Simulation summary

optB88-vdW//r2SCAN+rVV10 predicts that the reaction O-[C6H11]* + Ru(EtCp)2 → O-Ru(EtCp)* + [C6H11]EtCp (Ru(EtCp)2 = bis(ethylcyclopentadienyl)ruthenium) at a full inhibitor layer of 3-hexyne (bound by hexyne + H* → C6H11*; 2.5 per nm²) on amorphous HfO2 surface bearing 6.7 OH groups per nm² (1.19 nm² cell) (remark: not checked against measurements; one patch of a glass that a learned potential made; the separated products may be too high) has a reaction energy between isolated reactants and isolated products of 2.48 eV.
optB88-vdW//rev-vdW-DF2 gives the reaction CCHCH2CCCH2CH2CHO* + O* → CCHCH2CCCH2CH2CO* + OH* on the Ru(0001) surface (remark: not checked against measurements) a reaction energy for separately adsorbed reactants and products of 0.25 eV.
r2SCAN+rVV10//rev-vdW-DF2 gives the reaction SiI2OC(CH3)(CHC(CH3)(O))* → SiIOC(CH3)(CHC(CH3)(O))* + I* on Si-terminated IrSi(011) (axes b < a < c) (remark: not checked against measurements) a reaction energy for separately adsorbed reactants and products of -0.86 eV.
RPBE//rev-vdW-DF2 predicts that the reaction Al(CH3CH(CH2)CH3)(Cp)* → Al(CH3CH(CH2)CH3)* + (Cp)* on Al/Rh-terminated RhAl(110) (remark: this method puts whole depositions too far uphill) has a reaction energy for separately adsorbed reactants and products of -0.28 eV.
optB88-vdW//rev-vdW-DF2 predicts that the reaction Ta(CH2)* → Ta* + CH2* on Si-terminated TaSi2(10-12) (remark: this method puts whole depositions too far uphill; the surface itself rearranges) has a reaction energy for separately adsorbed reactants and products of 0.32 eV.
r2SCAN+rVV10 predicts that the reaction O-H* + O-InMe2* → (O)2InMe* + CH4 (later ligand exchange; following O-H* + InMe3 → O-InMe2* + CH4; the grafted In is bonded to one O and one OH of the surface) on rutile SnO2(110), hydroxylated with 4.7 terminal OH/nm² and 4.7 bridging OH/nm² (1.29 nm² cell) (remark: not checked against measurements; sensitive to the slab's thickness) has an E_rxn to fully separated products of -0.35 eV, a ΔEr to the adsorbed product state, prior to desorption of -0.55 eV and a product desorption energy of 0.19 eV.
rev-vdW-DF2 on r2SCAN+rVV10 geometries predicts that the reaction Si-O + CH3OH → Si-OCH3 + H-O of one molecule with one Si-O bond in SiO2 in the amorphous state (lowest found in a search over such bonds) (remark: the same calculation in r2SCAN+rVV10 missed its lab check on reaction energies; a learned potential made the glass) has an energy of reaction from the separated gas molecule and glass, negative when energetically favored of -0.86 eV.
rev-vdW-DF2//r2SCAN+rVV10 predicts that the etch step *MoF + *F → MoF2(g) (the Mo is an adatom, and takes F from the terrace) on Mo(110) with 3.6 F per nm² on its terrace (1.12 nm² cell) (remark: not checked against measurements) has a reaction energy with the products still adsorbed of 0.18 eV and a ΔE_reaction (product adsorbed, most stable form found) of -0.27 eV.
optB88-vdW//rev-vdW-DF2 gives CH3* → CH2* + H* on the Ni/Si-terminated NiSi(010) surface (lattice parameters b < a < c) (remark: not checked against measurements) a reaction energy for separately adsorbed reactants and products of -0.01 eV.
optB88-vdW//rev-vdW-DF2 predicts that the reaction Al(MeCp)(CH3)2* → Al(CH3)2* + (MeCp)* on Al/Sc-terminated Al3Sc(111) (remark: this method puts whole depositions too far uphill) has a reaction energy for separately adsorbed reactants and products of -0.86 eV.
RPBE//rev-vdW-DF2 predicts that the reaction AlFI2* → AlI2* + F* on Al/Co-terminated CoAl(110) (remark: this method puts whole depositions too far uphill; an adsorbate has partly split; a bond is so stretched that an adsorbate may be little more than its pieces) has a reaction energy for separately adsorbed reactants and products of 0.91 eV.
rev-vdW-DF2 predicts that the loss of one H atom from adsorbed SiHI3 to the Cu(111) surface, leaving SiI3* and H* (remark: not checked against measurements) has a reaction energy for separately adsorbed reactants and products of -1.04 eV.
r2SCAN+rVV10 gives the reaction MeSO3H → CH3O3S* + H* (by C-H scission; MeSO3H = methanesulfonic acid) on clean W(110) surface (1.13 nm² cell) (remark: not checked against measurements) a reaction energy from the separated reactants to the adsorbed products, with the surface annealed of -2.25 eV.
RPBE//rev-vdW-DF2 predicts that cleavage of bromine from surface-bound SiBr2I2, with SiBrI2 and Br both staying adsorbed, on Mo3Si(110) terminated by silicon (remark: not checked against measurements) has a reaction energy for separately adsorbed reactants and products of -0.55 eV.
rev-vdW-DF2 predicts that CoH(PF3)* → CoH* + PF3* on Co(0001) (remark: this method puts whole depositions too far uphill; a ligand is bound by another atom than usual) has a reaction energy for separately adsorbed reactants and products of 0.05 eV.
rev-vdW-DF2 gives the reaction CH2N* → CH2* + N* on Si-terminated TiSi(210) (axes b < c < a) (remark: not checked against measurements) a reaction energy for separately adsorbed reactants and products of -0.38 eV.
rev-vdW-DF2 predicts that N(CH3)2* → CH3NCH2* + H* on the Si-terminated (10-11) surface of hexagonal MoSi2 (remark: not checked against measurements) has a reaction energy for separately adsorbed reactants and products of -0.11 eV.
optB88-vdW//rev-vdW-DF2 predicts that the reaction SiIN(C(CH3)(NCH3))(CH3)* → SiN(C(CH3)(NCH3))(CH3)* + I* on Si-terminated CoSi2(111) (remark: not checked against measurements) has a reaction energy for separately adsorbed reactants and products of -0.21 eV.
r2SCAN+rVV10 predicts that the reaction Si-O + HF → Si-F + H-O of one molecule with one Si-O bond in organosilicate glass (SiCOH) with one methyl group to each Si (modelled as Si22C22O33H66) (at one 1.62 Å bond picked as typical, with the attacked Si bonded to 3 O and 1 C, and the leaving O to 2 Si at an angle of 150° to the bond) (remark: this method missed its lab check on reaction energies; the glass is a bond-switching model) has an energy of reaction from the separated gas molecule and glass, negative when energetically favored of -0.53 eV.
rev-vdW-DF2 predicts that the reaction Al(acac)(CH3)2* → Al(acac)(CH3)* + CH3* on Al-terminated θ-CuAl2(001) (acac: acetylacetonate) (remark: this method puts whole depositions too far uphill) has a reaction energy for separately adsorbed reactants and products of -0.14 eV.
optB88-vdW//r2SCAN+rVV10 gives the reaction SnCl4 → SnCl3* + Cl* (opening one of the surface's Si-Si bonds) on Si(110), with one H on each top Si atom (1.25 nm² cell) (remark: not checked against measurements) a reaction energy to the adsorbed products, relative to the separated reactants of 0.23 eV.
PBE0-D3(BJ) on r2SCAN+rVV10 geometries predicts that the reaction Si-N + CH3OH → Si-OCH3 + H-N of one molecule with one Si-N bond in a-SiN:H ([H] = 20 at.%, cell composition Si44N62H26) (lowest found in a search over such bonds) (remark: the same calculation in r2SCAN+rVV10 missed its lab check on reaction energies; the glass is a bond-switching model; includes a lasting rearrangement of the glass) has an energy of reaction from the separated gas molecule and glass, negative when energetically favored of -1.40 eV.
optB88-vdW//rev-vdW-DF2 gives the reaction Si2H6* + F* → SiH3SiH2* + HF* on Si-terminated C54-TiSi2(111) (remark: not checked against measurements) a reaction energy for separately adsorbed reactants and products of 0.90 eV.
r2SCAN+rVV10//rev-vdW-DF2 predicts that CH3CCH* → CH3CC* + H* on the Mo/N-terminated β-Mo2N(001) surface (remark: not checked against measurements) has a reaction energy for separately adsorbed reactants and products of 0.01 eV.